Calculated properties

| crystal | system | functional | Bader charge on V for defect charge state q = +3 [e] | Bader charge on V for defect charge state q = +2 [e] | Bader charge on V for defect charge state q = +1 [e] | Bader charge on V for defect charge state q = 0 [e] | Bader charge on V for defect charge state q = -2 [e] |
|---|---|---|---|---|---|---|---|
| orthorhombic lead zirconium oxide | vanadium replacing lead, at the 4h position with 8 O nearest neighbours, average bond length 2.73 Å | r²SCAN | 2.26 | 2.09 | 1.85 | 1.50 | 1.17 |